Simulation summary

PrCrF6 [Fm-3m] was studied in r2SCAN+U (on a learned potential's structures, which DFT didn't relax again where its forces were small, with any size correction from that potential's own relaxations), where its migration barrier for F by vacancies along the easiest path equals 0.77 eV.